Crystal, Space group, System, Method, Remark, Result
GeI₃K, R3m, -, PBEsol, -, hole mass (harmonic mean over directions) 0.119 m_e; highest zone-centre vibration of the computed cell 165.2 cm⁻¹
molybdomenite (O₃PbSe), -, "2D sheet, 1L", r2SCAN+rVV10, doubtful, hole mass (harmonic mean over directions) 2.051 m_e
GeMg₂N₄Sn, Pc, -, LDA, -, hole mass (harmonic mean over directions) 0.489 m_e
GeHfO₈SnZr, Pmmm, -, PBEsol, -, hole mass (harmonic mean over directions) 1.886 m_e; highest zone-centre vibration of the computed cell 826.3 cm⁻¹; energy of mixing from HfSn2GeO8 and HfZr2GeO8 in the Pmmm structure 1.218 meV/atom
Cl₃Cr₂F₃, R3, -, rev-vdW-DF2, doubtful, hole mass (harmonic mean over directions) 3.415 m_e
NbO₅Ta, Pmc2₁, -, r2SCAN, doubtful, hole mass (harmonic mean over directions) 4.259 m_e
WMoS2Se2, Pm, -, PBE+D3(BJ), -, hole mass (harmonic mean over directions) 0.768 m_e; shear modulus (Hill average) 46.09 GPa; Young's modulus (Hill average) 110.5 GPa; Poisson's ratio (Hill average) 0.199
InGaP2, Amm2, -, PBE, -, hole mass (harmonic mean over directions) 0.152 m_e
InGaS2, R3m, -, PBE+D3(BJ), -, hole mass (harmonic mean over directions) 0.302 m_e
Al₇P₃Sb₄, C2, -, PBE+D3, -, hole mass (harmonic mean over directions) 0.289 m_e
GeS₂Sb₂Te₂, R3m, -, rSCAN, doubtful: the gap is so narrow that the bands may be inverted, hole mass (harmonic mean over directions) 0.086 m_e
Cd₄HgMgS₃Se₃, Cm, -, r2SCAN, -, hole mass (harmonic mean over directions) 0.337 m_e; energy of mixing from MgCd4HgSe6 and MgCd4HgS6 in the Cm structure 9.637 meV/atom
HfO₆Sr₂Ti, I4/m, -, PBEsol, doubtful, hole mass (harmonic mean over directions) 1.843 m_e
Al₆GaLuO₁₂, R3, -, PBE, -, hole mass (harmonic mean over directions) 3.663 m_e; energy of mixing from GaAl3O6 and LuAl3O6 in the R-3 structure 1.087 meV/atom
Bi2Sb2Se3Te3, Cm, -, RPBE+D3, doubtful: the gap is so narrow that the bands may be inverted, hole mass (harmonic mean over directions) 0.098 m_e
InN₅Sc₃Y, I4mm, -, r2SCAN, -, hole mass (harmonic mean over directions) 0.386 m_e; shear modulus (Hill average) 136.3 GPa; Young's modulus (Hill average) 331.0 GPa; elastic constant C11 384.3 GPa; elastic constant C12 75.96 GPa